Calculated properties

[DFT-r2SCAN] Hf2SnGeO8 (Pmmm, orthorhombic), F_O (next to 1 Hf and 2 Sn), 1/24 substitution: lattice constant a = 3.159 Å, lattice constant b = 6.644 Å, lattice constant c = 6.775 Å, mean distance from the doped site to its 3 nearest neighbours = 2.188 Å, change in volume per atom = 1.337 %
[DFT-r2SCAN] SrCrF6 (R-3m, rhombohedral), (11-20) surface plane, film thickness 10.7 Å: mean distance to the nearest neighbour = 1.922 Å, distance between the film's outermost nuclei = 9.751 Å, shortest distance between two atoms = 1.783 Å